Calculations on orthorhombic palladium selenite (Pnma) (evaluated at temperature T = 300 K) with r²SCAN yield a phononic part of the thermal conductivity of 6.8 W/mK, an isotope-pure lattice thermal conductivity (LTC) of 6.9 W/mK, a lattice contribution to the thermal conductivity with 100 nm grains of 4.5 W/mK, a lattice thermal diffusivity α_L of 3.0 mm²/s, a ρc_v of 2.28 MJ/(m³ K) and a specific-heat-weighted anharmonic phonon linewidth in percent of frequency of 1.7.
With r2SCAN+rVV10, we obtain for CuPdF4 (P21/c) (at 300 K) a phononic part of the thermal conductivity of 4.0 W/mK, an isotope-pure lattice thermal conductivity (LTC) of 4.0 W/mK, a lattice contribution to the thermal conductivity with 100 nm grains of 3.5 W/mK, a lattice thermal diffusivity α_L of 1.4 mm²/s, a ρc_v of 2.76 MJ/(m³ K) and a specific-heat-weighted anharmonic phonon linewidth in percent of frequency of 3.3.
With r²SCAN, we obtain for monoclinic NiS4Zr2 (Cm) (evaluated at temperature T = 300 K) a κ_L along a of 7.7 W/mK, a lattice thermal conductivity κ_l in the b direction of 13 W/mK and a c-axis lattice thermal conductivity of 10 W/mK.
With r²SCAN, we obtain for monoclinic barium aluminosilicate (P21/c) (evaluated at temperature T = 300 K) a phononic part of the thermal conductivity of 3.5 W/mK, an isotope-pure lattice thermal conductivity (LTC) of 3.5 W/mK, a lattice contribution to the thermal conductivity with 100 nm grains of 2.5 W/mK, a lattice thermal diffusivity α_L of 1.9 mm²/s, a ρc_v of 1.86 MJ/(m³ K) and a specific-heat-weighted anharmonic phonon linewidth in percent of frequency of 1.4. When BaAl2Si2O8 (celsian, C2/c) is measured, the thermal conductivity is 1.42 W/(m K) (bulk average, natural mineral, from water-saturated powder, needle probe).
Calculations on orthorhombic chromium antimonate (Cmmm) (evaluated at temperature T = 300 K) with r2SCAN+U yield a phononic part of the thermal conductivity of 52 W/mK, an isotope-pure lattice thermal conductivity (LTC) of 53 W/mK, a lattice contribution to the thermal conductivity with 100 nm grains of 25 W/mK, a lattice thermal diffusivity α_L of 19 mm²/s, a ρc_v of 2.71 MJ/(m³ K) and a specific-heat-weighted anharmonic phonon linewidth in percent of frequency of 0.59.
Calculations on monoclinic AgSeTeY (P21) (evaluated at temperature T = 300 K) with r2SCAN+rVV10 yield a κ_L along a of 1.0 W/mK, a lattice thermal conductivity κ_l in the b direction of 1.1 W/mK and a c-axis lattice thermal conductivity of 1.0 W/mK.
With r2SCAN+rVV10, we obtain for rhombohedral PZO (R-3) (evaluated at temperature T = 300 K) a κ_L along a of 6.8 W/mK, a lattice thermal conductivity κ_l in the b direction of 6.8 W/mK and a c-axis lattice thermal conductivity of 1.6 W/mK. In the lab, PbZrO3 (Pbam) shows a thermal conductivity of 0.0136 W/(cm K) (ceramic, 345.2 K, 74.5% dense, measured in vacuum).
With r2SCAN+rVV10, we obtain for trigonal Bi2Mg2Sr (P-3m1) (evaluated at temperature T = 300 K) a κ_L along a of 5.7 W/mK, a lattice thermal conductivity κ_l in the b direction of 5.7 W/mK and a c-axis lattice thermal conductivity of 5.6 W/mK.
With r²SCAN, we obtain for Mg3HgO4 (Pmn21) (at 600 K) a κ_L along a of 5.0 W/mK, a lattice thermal conductivity κ_l in the b direction of 3.9 W/mK and a c-axis lattice thermal conductivity of 6.2 W/mK.
With r2SCAN+rVV10, we obtain for triclinic Ag2S3SeSnSr (P1) (evaluated at temperature T = 300 K) a κ_L along a of 0.52 W/mK, a lattice thermal conductivity κ_l in the b direction of 0.53 W/mK and a c-axis lattice thermal conductivity of 0.59 W/mK.
With r2SCAN+U+rVV10, we obtain for CdI2-type titanium dichloride (evaluated at temperature T = 300 K) a phononic part of the thermal conductivity of 8.0 W/mK, an isotope-pure lattice thermal conductivity (LTC) of 8.1 W/mK, a lattice contribution to the thermal conductivity with 100 nm grains of 6.0 W/mK, a lattice thermal diffusivity α_L of 4.8 mm²/s, a ρc_v of 1.67 MJ/(m³ K) and a specific-heat-weighted anharmonic phonon linewidth in percent of frequency of 1.4.
With r²SCAN, we obtain for monoclinic O2Pb2SeSr (P21/m) (evaluated at temperature T = 300 K) a phononic part of the thermal conductivity of 1.3 W/mK, an isotope-pure lattice thermal conductivity (LTC) of 1.3 W/mK, a lattice contribution to the thermal conductivity with 100 nm grains of 1.1 W/mK, a lattice thermal diffusivity α_L of 0.81 mm²/s, a ρc_v of 1.60 MJ/(m³ K) and a specific-heat-weighted anharmonic phonon linewidth in percent of frequency of 2.9.